{"formula": "nevskite (BiSe)", "sg": "P-3m1", "case": "+1% biaxial strain in the (0001) plane", "xc": "PET-OMAD-S+D3(BJ) (machine-learned potential)", "energy relative to the unstrained cell [meV/atom]": 0.645, "mean in-plane stress, positive in tension [GPa]": 0.371}
{"formula": "monoclinic Fe2CoNi", "sg": "#10", "case": "uniaxial strain ∥ [010]: -2%", "xc": "GGA-PBEsol", "volume [Å³ per atom]": 10.9}
{"formula": "GeBiSbTe4", "case": "2D sheet, strained +1.2% along both in-plane axes", "xc": "GGA-PBE", "energy relative to the unstrained cell [meV/atom]": 1.854, "mean in-plane stress, positive in tension [N/m]": 1.177}
{"formula": "hcp Os", "case": "(11-20) plane strained biaxially by +3%, remaining dimensions unchanged", "xc": "LDA", "lowest optical phonon at the zone centre (negative if imaginary) [cm⁻¹]": 148.8}